compound, symmetry, case, functional, remark, result
niobium, Im-3m, "Ta solute substituting for Nb at the screw dislocation with Burgers vector 1/2⟨111⟩, Burgers vector b = 1/2⟨111⟩, ξ = ⟨111⟩, linear defect density of 1 per 8.5 Å", RPBE on PBEsol geometries, "the same calculation in r2SCAN missed its lab check in other metals; only the best place tried, as it's hardly bound or is repelled", binding energy to the dislocation (positive = attractive) 0.00 eV
amorphous In-Ga-Zn oxide (In:Ga:Zn = 1:3:6), -, "84 O atoms, defect-free, quenched sample 1", DFT (r2SCAN), not checked against measurements; a learned potential made the glass, "average O 1s binding energy of the 8 atoms bound to 1 In, 1 Ga and 2 Zn relative to that of all O atoms (initial-state approximation) 0.20 eV; initial-state contribution to the oxygen 1s binding-energy shift, averaged over the 6 sites bonded to 1 indium and 3 zinc atoms and referenced to the average of all oxygen sites 0.16 eV; mean initial-state ΔEB(O 1s) for the 4 sites with O–Zn coordination number 3 (zero at the mean of all O sites) -0.76 eV; mean initial-state ΔEB(O 1s) for the 5 sites with O–Zn coordination number 4 (zero at the mean of all O sites) -0.14 eV"
IGZO, P2/m, "rhenium dopant on a gallium site (Re_Ga), cation-ordered structure, total magnetic moment 2 μB for q = +2 and 3 μB for q = +1", HISS, this method missed its lab check, ε(+2/+1) − Ev 3.22 eV; Ec − ε(+2/+1) 0.83 eV
cubic zinc-blende Al0.75Sc0.25N with 16.7% of the cations substituted by Ga, -, "0 GPa, Al28Sc12Ga8N48 quasirandom supercell, single configuration", HSE06 on r²SCAN+rVV10 geometries, this method missed its lab check, calculated Eg (counting any defect levels) 4.19 eV
hexagonal wurtzite GaN(0001) slab between the N-terminated (111) surfaces of two HfN electrodes shorted together, -, "NaCl-type HfN strained onto a film of 8 cation planes, sharp-interface monodomain model, first plane at the tail of the polarization vector", r²SCAN+rVV10, not checked against measurements; an electrode reconstructed, DOS(EF) of cation plane 1 0.012 per eV per cation; DOS(EF) of cation plane 2 0.00085 per eV per cation; DOS(EF) of cation plane 3 0.00018 per eV per cation; DOS(EF) of cation plane 4 3.5e-05 per eV per cation; DOS(EF) of cation plane 5 8.3e-05 per eV per cation; DOS(EF) of cation plane 6 0.00030 per eV per cation
gas-phase reaction WBr6 + H2O → WBr5(OH) + HBr, -, -, PBE0-D3(BJ), not checked against measurements, ΔrH(298 K) 1.6 kJ/mol; reaction entropy at a temperature of 298 K and a pressure of 1 bar 24 J/(mol K)
fluorite-type Ga2Au, -, relaxed using the r2SCAN functional, LAK, -, average Fermi velocity 13.2 ×10⁵ m/s
amorphous TiO2 with 4.1 OH per nm², -, "reaction O-[C4H12NSi]* + Hf(NMe2)4 → O-Hf(NMe2)3* + [C4H12NSi]NMe2* (Hf(NMe2)4 = tetrakis(dimethylamido)hafnium) at a full inhibitor layer of bis(dimethylamino)dimethylsilane (bound by SiMe2(NMe2)2 + H* → SiC4H12N* + C2H7N; 2.0 per nm²), less one molecule per cell,, 1.46 nm² cell, gas at 10 Pa", transition-state theory on HSE06-D3(BJ)//r²SCAN+rVV10, "not checked against measurements; from a constrained structure, not a true saddle; one patch of a glass that a learned potential made; the product can fall back, so it assumes a further step that takes 1 s; the true top may be higher; with estimated vibrations", "log10 of the site-normalised net rate (s⁻¹) at 150 °C, parallel reactions not considered -8.0; log10 of the site-normalised net rate (s⁻¹) at 250 °C, parallel reactions not considered -6.2; log10 of the site-normalised net rate (s⁻¹) at 350 °C, parallel reactions not considered -8.1"
N on O's site in amorphous In-Ga-Zn oxide (In:Ga:Zn = 1:2:1), -, "at an O site originally bonded to Ga at 1.82 Å, Ga at 1.90 Å, In at 2.20 Å", hybrid DFT (HSE06), "a learned potential made the glass; not checked against measurements, and a related check on crystals missed; one site in one model", reaction energy ΔE for V_O (charge 0) + ½N2 → filled site (charge -1) with EF at the conduction band minimum (negative if favourable) 0.07 eV; reaction energy ΔE for V_O (charge +2) + ½N2 → filled site (charge -1) with EF at the conduction band minimum (negative if favourable) 0.08 eV
bare Ru(0001), -, "ordered monolayer of the carboxylic acid C13H23F3O2 (R-COOH → RCOO* + ½ H2, R = 12,12,12-trifluorododecyl), 4.54 molecules per nm², 2 per cell", rev-vdW-DF2, this kind of calculation missed its lab check, "monolayer thickness (top atom of the uncoated surface to top atom of the molecules, excluding H) 15.9 Å"
tantalum carbide, Fm-3m, lithium interstitial (Li_i), RPBE on r²SCAN geometries, not checked against measurements, impurity formation energy of Li with μ_Li = E_bulk(Li) 4.48 eV
"Cl-terminated Si(100)-(2×1), one Cl per surface dimer atom", -, "Ge2H6 adsorbed, slab cell with a surface area of 1.18 nm²", transition-state theory on HSE06-D3(BJ)//r²SCAN+rVV10, not checked against measurements, "lg(k_des/s⁻¹), molecular desorption, T = 150 °C 12.8"